## CeHf7O16 (P1), at 300 K
r²SCAN results
lattice contribution to the thermal conductivity: 5.9 W/mK
monoisotopic lattice thermal conductivity: 5.9 W/mK
lattice thermal conductivity of a polycrystal with 100 nm grains: 3.8 W/mK
phonon thermal diffusivity D_ph: 2.1 mm²/s
C_V: 2.77 MJ/(m³ K)
C_v-weighted anharmonic phonon linewidth as % of frequency: 2.1

## CrGaPt2O8 (Cmmm), at 600 K
r²SCAN results
remark: metallic, and in good metals electrons carry most of the heat; the lattice part leaves out scattering by electrons, so may be too high
phononic part of the thermal conductivity for heat flow along the crystallographic a axis: 12 W/mK
lattice thermal conductivity κ_l in the b direction: 9.0 W/mK
κ_ph ∥ c: 22 W/mK

## EuI2 (europium(II) iodide) (Pnma), at 300 K
r2SCAN+rVV10 results
phononic part of the thermal conductivity for heat flow along the crystallographic a axis: 0.82 W/mK
lattice thermal conductivity κ_l in the b direction: 0.99 W/mK
κ_ph ∥ c: 1.1 W/mK

## CaP2S6 (C2/c), at 300 K
r²SCAN results
phononic part of the thermal conductivity for heat flow along the crystallographic a axis: 0.87 W/mK
lattice thermal conductivity κ_l in the b direction: 0.84 W/mK
κ_ph ∥ c: 1.7 W/mK

## HoVO4 (holmium orthovanadate) (I41/a), at 600 K
r²SCAN results
phononic part of the thermal conductivity for heat flow along the crystallographic a axis: 3.7 W/mK
lattice thermal conductivity κ_l in the b direction: 3.7 W/mK
κ_ph ∥ c: 3.2 W/mK

## Sc3AsTe3 (P63/m), at 600 K
r2SCAN+rVV10 results
remark: metallic, and in good metals electrons carry most of the heat; the lattice part leaves out scattering by electrons, so may be too high
lattice contribution to the thermal conductivity: 1.4 W/mK
monoisotopic lattice thermal conductivity: 1.4 W/mK
lattice thermal conductivity of a polycrystal with 100 nm grains: 1.1 W/mK
phonon thermal diffusivity D_ph: 1.0 mm²/s
C_V: 1.35 MJ/(m³ K)
C_v-weighted anharmonic phonon linewidth as % of frequency: 3.5

## PdNa2P2O7 (C2/c), at 300 K
r²SCAN results
lattice contribution to the thermal conductivity: 2.0 W/mK
monoisotopic lattice thermal conductivity: 2.0 W/mK
lattice thermal conductivity of a polycrystal with 100 nm grains: 1.7 W/mK
phonon thermal diffusivity D_ph: 0.92 mm²/s
C_V: 2.19 MJ/(m³ K)
C_v-weighted anharmonic phonon linewidth as % of frequency: 3.0

## GeSe (germanium selenide) (R-3m), at 600 K
r2SCAN+rVV10 results
lattice contribution to the thermal conductivity: 2.6 W/mK
monoisotopic lattice thermal conductivity: 2.6 W/mK
lattice thermal conductivity of a polycrystal with 100 nm grains: 2.1 W/mK
phonon thermal diffusivity D_ph: 1.5 mm²/s
C_V: 1.73 MJ/(m³ K)
C_v-weighted anharmonic phonon linewidth as % of frequency: 3.7